DFT results

perovskite lanthanum lutetium oxide / r2SCAN + SOC / spin-orbit-induced spin splitting in the valence band 0.00 meV / linear spin-splitting coefficient for holes 0.00 eV Å / conduction band spin-splitting energy 0.00 meV / spin-splitting coefficient α for conduction electrons 0.00 eV Å
CaSbS2Br (C2/m, monoclinic) / r2SCAN + SOC / spin-orbit-induced spin splitting in the valence band 0.00 meV / linear spin-splitting coefficient for holes 0.00 eV Å / conduction band spin-splitting energy 0.00 meV / spin-splitting coefficient α for conduction electrons 0.00 eV Å
Cs3Rb2CeF9 (P-3m1, trigonal) / r2SCAN + SOC / spin-orbit-induced spin splitting in the valence band 0.00 meV / linear spin-splitting coefficient for holes 0.00 eV Å / conduction band spin-splitting energy 0.00 meV / spin-splitting coefficient α for conduction electrons 0.00 eV Å
C14H15BrO3 (P21, monoclinic) / r2SCAN + SOC / spin-orbit-induced spin splitting in the valence band 0.00 meV / conduction band spin-splitting energy 0.00 meV